Calculated properties

Compound & Symmetry & Case & Method & D(E) averaged from about 0.4 eV below to about 0.4 eV above E$_{F}$ [states/eV per atom] \\
\hline
Mg$_{14}$AgSb & P-6m2 & neutral magnesium vacancy (next to 10 Mg and 2 Sb), periodic cell with 32 atoms & r2SCAN & 0.387 \\